Simulation summary

According to r2SCAN+rVV10, NF3 adsorbed on freestanding graphene (adsorbed as the whole molecule, 0.77 per square nanometre) has a nearest nonbonded approach of adsorbate F to surface C of 3.28 angstrom and a maximum change in F–N bond length upon adsorption of 0.002 angstrom.